DFT results

intermetallic TaVIr6 in Fm-3m, no. 225
functional: DFT-r2SCAN
computed band gap: 0.00 eV

LiPtIn2 in Fm-3m
functional: r²SCAN+rVV10
computed band gap: 0.00 eV

SiB2O5 in P3_121, no. 152
functional: DFT-HSE06
computed band gap: 8.61 eV

Cs4CuCdSnAs in Pmma
functional: DFT-r2SCAN
computed band gap: 0.63 eV